Computed values

HSE predicts that trigonal LaFeIrO6 (P312, no. 149) has a maximum magnitude of the atomic-sphere moment μ(Fe) of 4.00 μ_B and a maximum magnitude of the atomic-sphere moment μ(Ir) of 1.23 μ_B.